DFT results

hexagonal SiO2 in P6222, no. 180 (+0.5% uniaxial strain along [0001]) was studied in non-SCC DFTB (tight binding), where its minimum optical phonon frequency ω_min at the Γ point (imaginary modes negative) equals -49.35 cm^-1.
A 2D sheet of BiSbSeTe2 was studied in HSE06 hybrid DFT (remark: doubtful), where its conduction band minimum below the vacuum level equals 4.24 eV.